Computed values

Task: estimate the HSE06@PBE result for ZrSi5N8 in R-3m, No. 166.
Answer: calculated bandgap 3.1 eV

Task: estimate the BLYP result for cubic BaFeO3 in Pm-3m, No. 221 (↑↓↑↓ spin stacking of (001) planes).
Answer: calculated bandgap 0.0 eV

Task: estimate the GW (G₀W₀@LDA) result for rhombohedral BaTiO3 (-2% uniaxial deformation along [0001]).
Answer: calculated bandgap 4.1 eV
Measurements on unstrained BaTiO3 (P4mm) find a band gap of 3.25 eV.

Task: estimate the HSE06@PBE result for an ultrathin sheet of WSeTe (+2.4% in-plane biaxial strain).
Answer: calculated bandgap 1.5 eV

Q: What does HSE06@PBE give for BaPbHf2O6 in P4/mmm (+1.8% shear strain between [100] and [001])?
A: The calculated bandgap is 4.8 eV.

Task: estimate the DFT (PBE) result for an ultrathin sheet of ordered Sn0.5Ge0.5Se.
Answer: calculated bandgap 0.9 eV

Q: What does DFT-LDA give for Hf2Zr2SnS10 in P-3m1, No. 164 (biaxial ε∥ = +1.5%, (0001) plane)?
A: The calculated bandgap is 0.7 eV.

Q: What does HSEsol give for Rb2KAlF6 in Fm-3m, No. 225?
A: The calculated bandgap is 8.8 eV.